Computed values

TeSe₅ [C2], +1.5% biaxial strain in the (010) plane, indexed on the ordered cell
functional: DFT (PBEsol)
calculated occupied-unoccupied gap: 0.181 eV

Ga4PAs3 [R3m], neutral P vacancy, under -0.5% of biaxial strain in the (0001) plane ({111} on the underlying cubic axes), 32-atom cell
functional: DFT-LDA
calculated occupied-unoccupied gap: 0.000 eV

ordered In₀.₆Ga₀.₄As₀.₆Sb₀.₄ [Cm], neutral indium vacancy (VIn) (next to 1 As and 3 Sb), periodic cell with 30 atoms
functional: r2SCAN+D4
calculated occupied-unoccupied gap: 0.000 eV

ordered Sn₀.₅Si₀.₅O₂ [C222₁], neutral tin vacancy (VSn), periodic cell with 24 atoms
functional: HSE06@PBE
calculated occupied-unoccupied gap: 2.309 eV
total magnetization of the cell: 4 μ_B
maximum site-projected spin moment: 0.486 μ_B

AlGaO₃ [Cm], phosphorus replacing oxygen (PO) (next to 1 Al and 2 Ga), 5.56% P doping
functional: HSE06@PBE
calculated occupied-unoccupied gap: 1.869 eV
total magnetization of the cell: 1 μ_B
maximum site-projected spin moment: 0.279 μ_B

Ga₂InAsSb₂ [I-4m2]
functional: r2SCAN meta-GGA
calculated occupied-unoccupied gap: 0.062 eV

Ge₆Si [C2/m], neutral germanium vacancy (VGe) (site 6 of 6), periodic cell with 56 atoms
functional: GFN1-xTB (tight binding)
calculated occupied-unoccupied gap: 0.000 eV

ordered In₀.₄Ga₀.₆N [R3m], tin replacing indium (SnIn) (site 1 of 2), 25% Sn doping
functional: r2SCAN meta-GGA
calculated occupied-unoccupied gap: 0.000 eV

ordered Ge₀.₈₇₅Si₀.₁₂₅ [P3m1]
functional: GFN1-xTB (tight binding)
calculated occupied-unoccupied gap: 0.097 eV

GaIn₂SbAs₂ [P3m1], neutral indium self-interstitial (Inᵢ), periodic cell with 24 atoms
functional: DFT (PBE)
calculated occupied-unoccupied gap: 0.000 eV

WMoS4, In substituting for W in a sheet, 1 in 6
functional: HSE06 hybrid DFT
calculated occupied-unoccupied gap: 0.991 eV
maximum site-projected spin moment: 0.558 μ_B

β-gallium selenide, indium replacing gallium (InGa), sublattice concentration 1/16
functional: PW91
calculated occupied-unoccupied gap: 0.811 eV

ordered InAs₀.₅Sb₀.₅ [P3m1], zinc replacing indium (ZnIn) (next to 3 As and 1 Sb), 5.56% Zn doping
functional: PBE+D3
calculated occupied-unoccupied gap: 0.000 eV

Zn₃Hg₃Se₃Te₂S [P31m]
functional: optB88-vdW
calculated occupied-unoccupied gap: 0.000 eV

SnSi₂Ge₃ [I-4m2], (001) biaxial strain, ε_∥ = +1%
functional: WC
calculated occupied-unoccupied gap: 0.094 eV

ordered W₀.₅Mo₀.₅O₃ [P4mm], chromium replacing molybdenum (CrMo), sublattice concentration 1/4
functional: BLYP
calculated occupied-unoccupied gap: 0.112 eV

Ge5C3 [P-43m], N substituting for C, 8.33% N
functional: DFT (PBEsol)
calculated occupied-unoccupied gap: 0.000 eV

ordered In₀.₇₅Ga₀.₂₅P₀.₂₅As₀.₇₅ [R3m], neutral indium-on-phosphorus antisite (InP), periodic cell with 32 atoms
functional: r2SCAN meta-GGA
remark: doubtful: the moment doesn't fit the electron count, so bands are partly filled on this k-mesh
calculated occupied-unoccupied gap: 0.000 eV

ordered Ge₀.₂Si₀.₈ [Cm], neutral germanium self-interstitial (Geᵢ), periodic cell with 30 atoms
functional: r2SCANh
remark: doubtful: the run may have ended in a false, metastable or unconverged electronic or spin state
calculated occupied-unoccupied gap: 0.000 eV

ordered PbZr₀.₅Ti₀.₅O₃ [Pm], neutral oxygen vacancy (VO) (next to 2 Zr), periodic cell with 30 atoms
functional: B3LYP
calculated occupied-unoccupied gap: 1.859 eV

B20 cobalt monosilicide [P2₁3], tin replacing silicon (SnSi), sublattice concentration 1/16
functional: DFT-LDA
calculated occupied-unoccupied gap: 0.000 eV

half-Heusler yttrium platinum bismuthide
functional: HSE03
calculated occupied-unoccupied gap: 0.000 eV

TiSn3S4Se4 [Cm], P substituting for S (site 2 of 3), 25% P
functional: TPSS
calculated occupied-unoccupied gap: 0.000 eV

InSb (indium antimonide) [Cmc2₁], titanium replacing indium (TiIn), doped with 6.25% titanium and biaxially strained by +3.6% in the (11-20) plane
functional: DFT (PBE)
remark: doubtful: the moment doesn't fit the electron count, so bands are partly filled on this k-mesh
calculated occupied-unoccupied gap: 0.000 eV
calculated largest gap near E_F: 0.204 eV
experimental value: undoped InSb (sphalerite, F-43m): band gap = 0.18 eV (at Γ)

Ge2BiSbTe5 [R3m], As substituting for Te (site 4 of 5), 5% As
functional: rSCAN
calculated occupied-unoccupied gap: 0.000 eV

Cd₃TeO₆ (cadmium orthotellurate) [P2₁/c], nitrogen replacing oxygen (NO) (site 2 of 3), 8.33% N doping
functional: HSE06@PBE
calculated occupied-unoccupied gap: 1.666 eV
total magnetization of the cell: 1 μ_B
maximum site-projected spin moment: 0.275 μ_B

SnSi₅Ge₆ [Pm], neutral silicon vacancy (VSi) (site 2 of 5), periodic cell with 24 atoms
functional: SCAN
calculated occupied-unoccupied gap: 0.000 eV

Ti₂NiCoO₆ [R3], neutral titanium vacancy (VTi) (site 2 of 2), periodic cell with 40 atoms
functional: r2SCAN+rVV10
remark: not the ground state
calculated occupied-unoccupied gap: 0.741 eV

Ga₃In₃P₂Sb₄ [P2], neutral phosphorus vacancy (VP) (site 1 of 2), periodic cell with 24 atoms
functional: DFT (PBE)
calculated occupied-unoccupied gap: 0.000 eV

ordered Ga₁.₅Al₀.₅NP [P3m1]
functional: HSE06 hybrid DFT
calculated occupied-unoccupied gap: 0.060 eV

InGaPSb [Pm]
functional: DFT (PBE)
calculated occupied-unoccupied gap: 0.000 eV

ordered Ge₀.₅Si₀.₅C [R3m]
functional: revTPSS
calculated occupied-unoccupied gap: 0.176 eV